Calculated properties

- Hf3SSe2Te3 (No. 156): OFR2 density of states within about 0.2 eV of the Fermi level 0.190 states/eV per atom